(110) WCr surface [Pm-3m, cubic], 4.2 Å thick film
functional: PET-OMat-S (machine-learned potential)
surface energy: 3.1 J/m2

Na2TaNbSe3Te [Cm, monoclinic]
functional: HSE06
calculated band gap: 0.9 eV

(100) TiMnO4 surface [I-4m2, tetragonal], 5.6 Å thick film
functional: vdW-DF-C09
work function: 5.6 eV

Zr2Se3Te [C2/m, monoclinic], sheet, 1-layer-thick film
functional: HSE06+D3
electron affinity: 4.9 eV

Ba4InGa3Bi4 [P3m1]
functional: HSE06
remark: doubtful: it includes the strain energy of another functional's geometry
energy of mixing from BaGaBi and BaInBi in the P3m1 structure: 3.823 meV/atom

Hf2Si [I4/mcm], Rh substituting for Si, 1 in 8
functional: HSE06
density of states within about 0.4 eV of the Fermi level: 0.489 states/eV per atom

Zr2SnS6 [P-3m1, trigonal], neutral Sn-on-S antisite defect (SnS) (site 2 of 3), 36-site supercell, all Δμ = 0 relative to the elemental phases
functional: rVV10
defect formation energy: 1.4 eV

InSnSb [P3m1, trigonal], In-site Zn (ZnIn), substituted fraction x = 1/9
functional: HSE06
remark: doubtful: it includes the strain energy of another functional's geometry
substitution energy: 0.3 eV

Al7As3Sb4 [R3m, rhombohedral], neutral Sb vacancy (VSb) (site 3 of 4), 42-site supercell, all Δμ = 0 relative to the elemental phases
functional: PBEsol+D3(BJ)
remark: doubtful: it includes the strain energy of another functional's geometry
defect formation energy: 3.2 eV

LiMgFeO3 [C2]
functional: r2SCAN-L
largest spin moment on one atom: 3.877 μB

Zn2Cd3SeTe4 [P1, triclinic]
functional: LDA
calculated band gap: 0.6 eV

(110) Hf5NbFe4 surface [P4/mmm, tetragonal], 8.8 Å thick film
functional: HSE06
remark: doubtful: it includes the strain energy of another functional's geometry
surface energy: 2.6 J/m2